{"compound": "interstitial H atom in the vicinity of the a-HfO2/a-In2O3 interface", "system": "d = 0.9 Å from interface 1 into a-In2O3, bonding: 1 O (q = +1), 1 In (q = -1)", "method": "DFT-r2SCAN", "remark": "one site in one model; one charge is only metastable; its depth differs with its charge; the same calculation in HSE06 missed its lab check", "E_t − E_v (+1/-1), a-In2O3 [eV]": 2.79}